Computed values

* gallium hafnium sulfide (GaHf5S8) [C2/m]: DFT-r2SCAN interband ε_2 averaged over 800–2500 nm 19
* BaYMnO4 [Pnma]: r²SCAN+U m_e* 1.60 m_e
* Yb2Zr2O5Se2 [I4/mmm]: DFT-r2SCAN NN Zr–O separation 1.96 angstrom, NN Yb–O separation 2.46 angstrom, NN Yb–Se separation 2.99 angstrom
* intermetallic ScMg2Ag3 [P4/mmm]: DFT-r2SCAN (remark: metallic, and in good metals electrons carry most of the heat) bulk modulus divided by modulus of rigidity 3.10, longitudinal elastic wave velocity (v_l) 4.12 km/s, v_t 1.96 km/s, average elastic wave velocity v_m 2.20 km/s, characteristic Debye temperature Θ 247 K, minimal lattice thermal conductivity (k_min) 0.63 W/(m K)
* yttrium tin antimonide (Y8Sn5Sb) [I-4]: DFT-r2SCAN total m_s (with SOC) 0.90 μB per formula unit
* Tl3Bi(PO4)2 [P-3m1]: r²SCAN shifted to the HSE06 gap long-wavelength refractive index 2.01, electronic part of the relative permittivity (ε_el) 4.02, RI at 589 nm 2.06, birefringence Δn at long wavelengths 0.014, refractive-index anisotropy at 589 nm 0.018, Abbe number (ν_d) 25
* cesium actinium plutonium oxide (Cs2AcPuO6) [Fm-3m]: r²SCAN+U ΔE_f -2.7 eV atom⁻¹
* MgCl2·H2O [Pnma]: r²SCAN+rVV10 shifted to the HSE06 gap long-wavelength refractive index 1.63, electronic part of the relative permittivity (ε_el) 2.67, RI at 589 nm 1.65, birefringence Δn at long wavelengths 0.026, refractive-index anisotropy at 589 nm 0.026, Abbe number (ν_d) 56
* intermetallic Ca2MgIr2Sn3 [Cm]: DFT-r2SCAN shear modulus 38.9 GPa, Young's modulus E 99.5 GPa, Poisson ratio (ν) 0.28, density 7.89 g/cm^3, bulk modulus 74.3 GPa, A_U 0.59
* barium gold bismuth phosphide (BaAu2BiP) [P21/m]: r²SCAN+rVV10 plasma frequency 3.76 eV, rms electron group velocity at E_F 8.89 ×10⁵ m/s, interconnect figure of merit ρλ 32.9 ×10⁻¹⁶ Ω m², ħω_p,min 0.79 eV, largest principal plasma frequency 4.69 eV, product of resistivity and electron mean free path along the most favourable axis 20.8 ×10⁻¹⁶ Ω m²
* intermetallic La2RhAu3Ga4 [P-4m2]: DFT-r2SCAN shear modulus 28.8 GPa, Young's modulus E 79.1 GPa, Poisson ratio (ν) 0.38, density 10.2 g/cm^3, bulk modulus 106 GPa, A_U 1.3
* ThPt3Si [I4mm]: DFT-r2SCAN Im ε_inter at ħω = 3 eV 16, Im ε_inter at ħω = 5 eV 9.3